[DFT (r2SCAN)] LiUZrS4 (Imma): nearest neighbours (Li–S) = 2.46 Å, nearest neighbours (Zr–S) = 2.59 Å, nearest neighbours (U–S) = 2.74 Å
[DFT (r2SCAN)] Y-Fe-Co compound YFe7Co5 (Imm2): nearest neighbours (Co–Co) = 2.34 Å, nearest neighbours (Fe–Fe) = 2.36 Å, nearest neighbours (Fe–Co) = 2.42 Å, nearest neighbours (Y–Fe) = 3.02 Å
[DFT (r2SCAN)] Sc2Rh5Si (Pbam): nearest neighbours (Rh–Si) = 2.48 Å, nearest neighbours (Sc–Rh) = 2.65 Å
[DFT (r2SCAN)] SrCuAlSe3 (strontium copper aluminum selenide) (P2_1/m): nearest neighbours (Cu–Se) = 2.45 Å, nearest neighbours (Al–Se) = 2.51 Å, nearest neighbours (Sr–Se) = 3.14 Å
[r2SCAN+rVV10] C6H15ClN2S (P-1): nearest neighbours (H–N) = 1.03 Å, nearest neighbours (C–H) = 1.09 Å, nearest neighbours (C–N) = 1.33 Å, nearest neighbours (C–S) = 1.68 Å, nearest neighbours (H–Cl) = 1.99 Å
[DFT (r2SCAN)] Ga1 O12 Rb2 Si4 Tb1 (C2/c): nearest neighbours (Si–O) = 1.60 Å, nearest neighbours (Ga–O) = 1.81 Å, nearest neighbours (Tb–O) = 2.24 Å, nearest neighbours (Rb–O) = 2.84 Å
[DFT (r2SCAN)] Ag5As (silver arsenide) (Amm2): nearest neighbours (Ag–Ag) = 2.89 Å, nearest neighbours (Ag–As) = 2.90 Å
[DFT (r2SCAN)] Ba-Sr compound BaSr3 (R-3m): nearest neighbours (Ba–Sr) = 4.22 Å, nearest neighbours (Sr–Sr) = 4.22 Å
[DFT (r2SCAN)] RbK2HgF6 (P21/c): nearest neighbours (Hg–F) = 2.10 Å, nearest neighbours (K–F) = 2.57 Å, nearest neighbours (Rb–F) = 2.71 Å
[DFT (r2SCAN)] K3Np2TiS6 (potassium neptunium titanium sulfide) (C2/m): nearest neighbours (Ti–S) = 2.59 Å, nearest neighbours (Np–S) = 2.80 Å, nearest neighbours (K–S) = 3.14 Å
[DFT (r2SCAN)] ScRhSi (scandium rhodium silicide) (P-62m): nearest neighbours (Rh–Si) = 2.47 Å, nearest neighbours (Sc–Si) = 2.73 Å
[DFT (r2SCAN)] Ca-Mg-In compound Ca2MgIn9 (P4/mmm): nearest neighbours (In–In) = 3.20 Å, nearest neighbours (Mg–In) = 3.20 Å, nearest neighbours (Ca–In) = 3.30 Å